DFT results

crystal & symmetry & system & method & result \\
\hline
CaPt4In2Sn & R-3m & on the lattice of CaAu4In2Sn & DFT-PBEsol & C$_{11}$ 87.36 GPa; C$_{12}$ 72.51 GPa; C$_{13}$ 36.93 GPa; C$_{33}$ -1.95 GPa; C$_{44}$ -0.14 GPa \\
orthorhombic C$_{2}$H$_{6}$Cl$_{5}$TaTe & Cmc2$_{1}$, No. 36 & at 2 GPa & DFT (LDA) & harmonic average of the effective mass of holes over crystal directions 1.332 m_0 \\
tetragonal MnPd$_{5}$As & P4/mmm, No. 123 & spins up-up-down & DFT-r2SCAN & magnetization M 0.2 μB/atom \\
triclinic C$_{16}$H$_{10}$ZnN$_{4}$O$_{2}$ & P$\bar{1}$, No. 2 & at 1 GPa & vdW-DF3-opt2 & theoretical min. direct gap 2.378 eV \\